Simulation summary

Q: What does CCSD(T)//PBE0-D3(BJ) give for the gas-phase reaction AlMeCl2(SMe2) → AlMeCl2 + Me2S?
A: The bond-breaking enthalpy at 298 K is 100.8 kJ/mol.

Task: estimate the LDA on r2SCAN+rVV10 geometries result for wurtzite AlN with Hf replacing Al at the 180° domain wall on (21-30) (array of kinks spaced 2.5 cells apart on an IDB*, wall moves as the kinks move, defect of charge +1, wall area 82 Å²/defect) (remark: not checked against measurements; uncorrected for its images' field, which can attract the wall).
Answer: energy barrier for the DW to step through the point defect, easy direction of motion 0.711 eV, E$_a$ for the wall step through the defect, harder direction 0.720 eV, overall activation energy for the domain wall to cross the defect, easier direction 1.044 eV and E$_a$ for domain-wall motion past the defect (overall, hard direction) 1.059 eV

Q: What does HSE06 on r2SCAN+rVV10 geometries give for the 180° DW on (100) in o-ZrO$_2$ (Pca21) (with the tetragonal pattern reversed and the polar layers in register, strained across the polar axis by 0% along a and +1.5% along b) (remark: not checked against measurements)?
A: The calculated energy gap (of a single domain, on the supercell's k-mesh) is 5.53 eV, the calculated energy gap (with the walls, on the supercell's k-mesh) is 5.25 eV, the VBM shift relative to a single domain is 0.18 eV and the conduction band edge energy referenced to the single-domain conduction band edge is -0.11 eV.

Q: What does HSE06 on r2SCAN+rVV10 geometries give for polar o-HfO$_2$ with 6.25% of the cations replaced by La and 1.56% of the O sites left vacant as compensation (film orientation (111), +1% biaxial strain, Hf$_{30}$La$_2$O$_{63}$ simulation cell, one quasi-random structure) (remark: not checked against measurements)?
A: The calculated energy gap (counting any defect levels) is 5.07 eV.

Task: estimate the ωB97M-V/SMD//B3LYP-D4 with no outer waters result for [Ca(HO$_2$)(OH)(H$_2$O)$_5$] dissolved in water (distorted pentagonal bipyramidal, singlet, ligand bound by 1 OH, protonated at coordinated O; ligand, in any protonation state: peroxide).
Answer: Wiberg bond order from Ca to the ligand's OH 0.05, Ca–hydroxido Wiberg BO 0.11, minimum calcium–water Wiberg bond index 0.05 and largest Ca–O(water) Wiberg bond index 0.06

Q: What does GGA-PBEsol give for wurtzite GaN with 8.33% La on the cation sublattice (zero stress, one Ga$_{44}$La$_4$N$_{48}$ special quasirandom structure (SQS)) (remark: not checked against measurements)?
A: The static relative permittivity ε$_r$ normal to c at constant strain is 11.77 and the ε$_∥$(0) for E ∥ c at fixed strain is 13.23.

Q: What does r2SCAN+rVV10 give for wurtzite AlN with 8.33% Gd on the cation sublattice (ε = 0% (biaxial), (0001) film, Al$_{44}$Gd$_4$N$_{48}$ SQS supercell, collective wurtzite-to-wurtzite inversion via the layered-hexagonal geometry)?
A: The P$_s$ = ΔP/2 along the c axis is 127.3 μC/cm2, the average anion displacement during polarization switching, measured against the cations is 1.169 Å and the average effective charge carried by an anion during switching is -2.98 e.

Task: estimate the PBE0-D3(BJ) result for the gas-phase reaction HfCpF3 → HfCpF2 + F.
Answer: reactant Hf-F distance to the leaving group 1.905 Å, total Wiberg-Mayer bond order to the leaving ligand 0.83, relaxed bond force constant k$_{relaxed}$ for the bond that dissociates 397 N/m, QTAIM charge of the leaving ligand in the reactant -0.72 e and vertical bond dissociation energy, electronic energy only 669 kJ/mol

Q: What does PBE0-D3(BJ) give for the gas-phase reaction Al(N(CH3)2)2I → Al(N(CH3)2)I + N(CH3)2 (remark: not checked against measurements)?
A: The Δ$_r$H(298 K) is 350.5 kJ/mol and the reaction entropy at 298 K and 1 bar is 194 J/(mol K).

Q: What does rev-vdW-DF2 give for an ordered monolayer of the thiol C11H22S (R-SH → RS* + H*, R = undec-10-enyl, H* on a surface anion) on clean anatase TiO$_2$(101) surface (molecules packed at 2.58 per nm², 1 to a cell) (remark: this kind of calculation missed its lab check; such tilts were far too large; protons moved, so the layer isn't quite the equation's product)?
A: The inclination of the molecular tails to the surface normal is 63 deg.

Task: estimate the RPBE + dilute-defect thermodynamics with r2SCAN vibrations result for interstitial Si in HfSi2 (Cmcm) (in an open site, not as a dumbbell, lowest such form found) (remark: not checked against measurements).
Answer: log10 of the equilibrium defect concentration per lattice site at 400 °C in the stoichiometric crystal -22.6, log10 of the equilibrium defect concentration per lattice site at 400 °C with 0.2 at.% excess Hf -25.2 and log10 of the equilibrium defect concentration per lattice site at 400 °C with 0.2 at.% excess Si -21.4

Task: estimate the r2SCAN on r2SCAN+rVV10 geometries result for an O atom (in O2; bonded to O, and to Si of the surface) of reacted O2 (turned into CH3O2 (with CH3 from the slab, on Si)) on (101) surface of α-cristobalite SiO$_2$ with Si-CH$_3$ groups at a coverage of 4.9 nm⁻² (at a coverage of 0.61/nm²) (remark: other products may be lower).
Answer: Bader atomic charge q(O) in the electronic ground state -0.84 e, Bader charge on O in the core-hole state, including the charge of the hole -0.47 e and extra electrons in the adsorbate's Bader volumes with the core hole relative to the ground state (overestimate of charge transfer) 0.37

Task: estimate the r²SCAN result for the V$_{O}$–H$_{i}$ center in bixbyite In$_2$O$_3$ (M$_{tot}$ = 1 μ_B at q = +2, M$_{tot}$ = 0 μ_B at q = +1, metastable state at q = +2) (remark: one charge is never the lowest (negative U); the pair isn't bound at some charges; one vibration describes it poorly; the carrier changes its orbital on the way; from an extrapolated curve; such barriers missed their lab check, and real ones can be far lower).
Answer: nonradiative electron capture barrier in the Marcus approximation, charge state +2 before capture 0.15 eV

Task: estimate the binary-encounter-Bethe (BEB) theory on Hartree-Fock orbitals with an ωB97M-V threshold result for gaseous Ta(NH2)4 (name: tetraamidotantalum) (remark: not checked against measurements; Hartree-Fock's electronic state may differ from DFT's).
Answer: total ionisation cross section σ$_{ion}$ for 50 eV electrons 14.9 Å², total ionisation cross section σ$_{ion}$ for 70 eV electrons 15.7 Å², total ionisation cross section σ$_{ion}$ for 100 eV electrons 15.4 Å², total ionisation cross section σ$_{ion}$ for 200 eV electrons 12.3 Å², total ionisation cross section σ$_{ion}$ for 500 eV electrons 7.31 Å² and total ionisation cross section σ$_{ion}$ for 1000 eV electrons 4.44 Å²

Q: What does rev-vdW-DF2 give for the reaction SiCl2OC(CH3)(CHC(CH3)(O))* → SiClOC(CH3)(CHC(CH3)(O))* + Cl* on Si-terminated CoSi2(111)?
A: The Si-Cl bond length in the transition state (breaking bond) is 3.09 Å, the ν$_{imag}$ of the transition state (magnitude, slab frozen) is 11 cm-1, the net QTAIM charge on the adsorbate in the transition state is -1.68 e and the zero-point energy contribution to the forward activation barrier is 0.00 eV.

Q: What does ωB97M-V//ωB97X-D3(BJ) give for gas-phase AlCl(AsH₃) fragmenting into Al(AsH₃) and atomic chlorine (remark: not checked against measurements)?
A: The BDE at 0 K is 5.21 eV.

Q: What does optB88-vdW//r2SCAN+rVV10 give for an inhibitor layer of 3-hexyne (bound by hexyne + H* → C6H11*) on a-Ta$_2$O$_5$ (4.7 OH/nm²) (cell footprint 1.27 nm²) (remark: r2SCAN+rVV10 missed its lab check on layers' densities and losses; one patch of a glass that a learned potential made; the slab has a lower form; this layer may not form)?
A: The θ$_{sat}$, until sites run out or further molecules gain over 0.6 eV less than the first is 3.1 molecules per nm².

Task: estimate the r2SCAN+rVV10 + transition-state theory with a kT/h prefactor result for an N vacancy near the interface of h-BN on monolayer WSe2 (1.9 Å into the h-BN from interface 1, total charge +2, reaction: H in the N vacancy → the vacancy + H on a nearby anion) (remark: one path at one site in one model; not checked against measurements).
Answer: log10 of the ZPE-corrected forward rate constant in s⁻¹ at 125 °C -5.9, log10 of the ZPE-corrected forward rate constant in s⁻¹ at 400 °C 2.0, zero-point-corrected log10 of the reverse reaction rate in s⁻¹ at 125 °C -0.7 and zero-point-corrected log10 of the reverse reaction rate in s⁻¹ at 400 °C 5.1

Q: What does LAK on r2SCAN geometries give for an O atom (bonded to 1 In and 2 Zn; to 2 In and 1 Zn without the defect; 2.83 Å from the defect) at an O vacancy holding two H (charge 0; as two H on metals; the missing O was bonded to 1 In, 1 Ga and 2 Zn; nearest metals Zn at 2.0 Å, Zn at 2.0 Å, Ga at 2.5 Å, In at 2.8 Å and Zn at 3.1 Å) in amorphous phase of In-Ga-Zn-O with 2:1:2 cation stoichiometry (remark: such values missed their lab check; a learned potential made the glass; includes a lasting rearrangement of the glass)?
A: The ¹⁷O quadrupole coupling constant (C_Q) is 3.34 MHz.

Task: estimate the detailed balance with unit sticking on rev-vdW-DF2 result for CH$_3$CH(CH$_3$)CH$_3$ on the (10-11) surface of ruthenium (remark: this method missed its lab check on binding energies).
Answer: log10 of the thermal desorption rate constant k$_{des}$ in s⁻¹ at 200 °C 9.5, log10 of the thermal desorption rate constant k$_{des}$ in s⁻¹ at 300 °C 10.4 and log10 of the thermal desorption rate constant k$_{des}$ in s⁻¹ at 400 °C 11.1

Q: What does r2SCAN-D4//ωB97X-D3(BJ) give for the gas-phase dissociative electron attachment e⁻ + AlCl2(OSiH3) → AlCl2 + SiH3O⁻ (remark: not checked against measurements)?
A: The minimum energy thermochemically required for the reaction at 0 K is 2.33 eV.

Task: estimate the DFT-LDA result for a parallel bilayer of GaSe-type AlS on H-MoTe2 sliding from AbA BccB to AbA CaaC stacking (site letters run upward, cations lowercase and anions uppercase, layers constrained to equal in-plane lattice constants) (remark: not checked against measurements).
Answer: cell parameter a 3.489 Å, change in electrostatic potential difference across the slab (vacuum above minus vacuum below) -15.0 mV, switchable vertical polarization in 2D (half the absolute difference in areal dipole density between the two states) 0.066 pC/m, sliding barrier (out of AbA BccB stacking) 20.85 meV per unit cell, sliding barrier per area (out of AbA BccB stacking) 1.979 meV/Å² and sliding barrier (out of AbA CaaC stacking) 8.96 meV per unit cell

Q: What does HSE06 on r2SCAN geometries give for an In atom (bonded to 5 O; 2.76 Å from the defect) at interstitial H (charge +1; as a hydroxyl; nearest metals In at 2.8 Å, Zn at 2.9 Å, In at 3.0 Å, Zn at 3.0 Å and In at 3.1 Å) in amorphous InGaZnO4 of low density (5.24 g/cm³) (remark: such values missed their lab check, which had only other elements; a learned potential made the glass; includes a lasting rearrangement of the glass)?
A: The indium-115 quadrupolar coupling C_Q is 193 MHz.

Q: What does r²SCAN give for Se on O's site in alpha-Al2O3 (R-3c) (net spin 0 μB at charge +2 and 1 μB at charge +1) (remark: one charge is never the lowest (negative U); a lower electronic state was found; one vibration describes it poorly; such values missed their lab check)?
A: The Huang–Rhys factor S for relaxation in charge state +2 from the geometry of charge state +1 is 43, the ħΩ (charge +2, +2/+1 configuration coordinate) is 34 meV, the Huang–Rhys factor S for relaxation in charge state +1 from the geometry of charge state +2 is 89, the ħΩ (charge +1, +2/+1 configuration coordinate) is 26 meV and the PL band width W(0 K) for electron capture by the +2 state is 0.68 eV.

Task: estimate the r²SCAN result for an O atom (bonded to 1 In and 2 Zn; 3.73 Å from the defect) at interstitial H (charge -1; as a hydroxyl; nearest metals Zn at 2.4 Å, Zn at 2.5 Å, In at 2.5 Å, Zn at 2.5 Å and In at 2.9 Å) in amorphous In-Ga-Zn oxide (In:Ga:Zn = 5:1:6) (remark: such values missed their lab check; a learned potential made the glass; metals trap two of the electrons, and in HSE06 such forms are almost never as stable as charge +1; includes a lasting rearrangement of the glass).
Answer: ¹⁷O quadrupole coupling constant (C_Q) 4.31 MHz and asymmetry η$_Q$ of the quadrupole coupling tensor 0.22

Task: estimate the r2SCAN+rVV10 result for wurtzite AlN with Zn on 16.7% of the cation sites and Zr on 16.7% of the cation sites ((0001) film at +1% biaxial strain, one quasi-random Al32Zn8Zr8N48 cell).
Answer: average Z*$_{Born}$(Al) for directions perpendicular to c 2.65 e, mean c-axis Born effective charge of Al 2.79 e, average Z*$_{Born}$(Zn) for directions perpendicular to c 1.86 e, mean c-axis Born effective charge of Zn 1.98 e, average Z*$_{Born}$(Zr) for directions perpendicular to c 3.91 e and mean c-axis Born effective charge of Zr 4.37 e

Q: What does PBEsol on r2SCAN geometries give for Ru$_{B}$ in HfB$_2$ (P6/mmm) (remark: not checked against measurements; may not be converged with the cell's size)?
A: The Ru impurity formation energy, referenced to bulk Ru and bulk B is 6.29 eV.

Task: estimate the HSE06-D3(BJ)//r2SCAN+rVV10 with a CCSD(T) cluster correction result for the reaction H(g) + Cl* → HCl(g) (abstraction by a radical) at a surface Si atom on Cl-covered Si(001)-2×1, with one C atom just under the site (2.36 nm² cell) (remark: r2SCAN+rVV10 missed its lab check on barriers).
Answer: ΔE‡ (from the adsorbed state) 0.57 eV, transition-state energy relative to the separated reactants 0.55 eV, barrier for the back reaction of the adsorbed products 1.08 eV and maximum uphill energy along the full pathway through desorption, from any state to any later one 0.57 eV

Q: What does TASK give for an O vacancy with added NH near the interface of amorphous SiO$_2$ on amorphous InGaZnO$_4$ (at a depth of 6.4 Å in amorphous InGaZnO$_4$ from interface 1) (remark: one site in one model; the glass itself may hold the carrier; the passivant doesn't stay bonded at the defect; includes a wider rearrangement of the stack; an unsure charge correction; the same calculation in HSE06 missed its lab check)?
A: The ε(+4/+3) − E$_{VBM}$, a-InGaZnO$_4$ is 0.40 eV and the ε(+3/0) − E$_{VBM}$, a-InGaZnO$_4$ is 0.90 eV.

Q: What does PBEsol ΔSCF on HSE06 geometries give for the mean line of the regular Si atoms inside the amorphous Si3N4 in a stack of (1-100) GaN capped with Si$_3$N$_4$ (remark: one small model of the interface)?
A: The Si 2p line position on the binding-energy scale (GaN VBM at zero, calibrated to one measured line) is 100.17 eV.

Task: estimate the HSE06 on r2SCAN geometries result for an In atom (bonded to 6 O; 3.71 Å from the defect) at an O vacancy (charge 0; the missing O was bonded to 2 In, 1 Ga and 1 Zn; nearest metals Ga at 1.7 Å, In at 2.0 Å, In at 2.2 Å, Zn at 2.2 Å and Zn at 3.1 Å) in amorphous phase of In-Ga-Zn-O with 2:1:1 cation stoichiometry (remark: such values missed their lab check, which had only other elements; a learned potential made the glass; it may ionize in a larger cell).
Answer: indium-115 quadrupolar coupling C_Q -282 MHz

Task: estimate the binary-encounter-Bethe (BEB) theory on Hartree-Fock orbitals with an ωB97M-V threshold result for gaseous TaF4(SMe) (name: tetrafluoro(methanethiolato)tantalum) (remark: not checked against measurements; Hartree-Fock's electronic state may differ from DFT's).
Answer: total ionisation cross section σ$_{ion}$ for 12 eV electrons 0.277 Å², total ionisation cross section σ$_{ion}$ for 15 eV electrons 1.01 Å², total ionisation cross section σ$_{ion}$ for 20 eV electrons 2.75 Å², total ionisation cross section σ$_{ion}$ for 30 eV electrons 6.76 Å², total ionisation cross section σ$_{ion}$ for 50 eV electrons 10.7 Å² and total ionisation cross section σ$_{ion}$ for 70 eV electrons 12.1 Å²